1. intermetallic FePd2Be15 in P3m1: DFT (PBEsol) volume 8.5 Å³ per atom
2. tantalum telluride (TaTe5) in Cmcm: rev-vdW-DF2 volume 30.8 Å³ per atom
3. AuCd2Zn in Fm-3m: DFT (r2SCAN) volume 18.4 Å³ per atom
4. lanthanum gallium selenide (La5GaSe4) in I4/m: r2SCAN+rVV10 volume 28.9 Å³ per atom